HSE06 predicts that monoclinic BaSeS3 (P21/m, monoclinic) has a calculated min. direct gap of 2.00 eV and a calculated band gap with SOC of 2.00 eV.
HSE06 predicts that triclinic Li6Fe2O7 (P-1, triclinic) has a calculated min. direct gap of 2.69 eV.
HSE06 predicts that monoclinic Ca2LaNbO6 (P21/c, monoclinic) has a calculated min. direct gap of 5.06 eV and a calculated band gap with SOC of 4.84 eV.
r2SCAN+rVV10 predicts that triclinic C17H18ClNO (P-1, triclinic) has a calculated min. direct gap of 3.40 eV.
HSE06 gives trigonal CsNaMoBr6 (P312, trigonal) a calculated min. direct gap of 1.43 eV.
HSE06 predicts that BiPaSe4 (P2/m) has a calculated min. direct gap of 2.22 eV, a calculated band gap with SOC of 1.81 eV and a calculated E_g^dir (with SOC) of 1.96 eV.
HSE06 predicts that TlAu(IO3)4 (C2) has a calculated min. direct gap of 3.20 eV, a calculated band gap with SOC of 3.22 eV and a calculated E_g^dir (with SOC) of 3.26 eV.
r2SCAN+rVV10 predicts that triclinic C8H16Cl2N2OPtS (P-1, triclinic) has a calculated min. direct gap of 3.02 eV and a calculated band gap with SOC of 2.95 eV.
HSE06 predicts that orthorhombic Ba2SiP4 (Pnma, orthorhombic) has a calculated min. direct gap of 1.89 eV and a calculated band gap with SOC of 1.80 eV.
HSE06 predicts that InTiF6 (P-1) has a calculated min. direct gap of 3.09 eV.
r2SCAN+U gives K3Cu2ZnF9 (C2) a calculated min. direct gap of 2.52 eV.
HSE06 predicts that monoclinic SrHfGeO5 (C2/c, monoclinic) has a calculated min. direct gap of 5.47 eV, a calculated band gap with SOC of 5.46 eV and a calculated E_g^dir (with SOC) of 5.46 eV.
HSE06 gives cubic CuVO3 (Im-3, cubic) a calculated min. direct gap of 1.02 eV.
r2SCAN+rVV10 gives monoclinic NaAuCl6 (C2/m, monoclinic) a calculated min. direct gap of 2.06 eV and a calculated band gap with SOC of 2.00 eV.
r2SCAN+rVV10 predicts that monoclinic TlSrCuCl4 (P21/m, monoclinic) has a calculated min. direct gap of 2.95 eV and a calculated band gap with SOC of 2.42 eV.
r2SCAN+rVV10 predicts that monoclinic C12H8BrFO (Cc, monoclinic) has a calculated min. direct gap of 3.52 eV.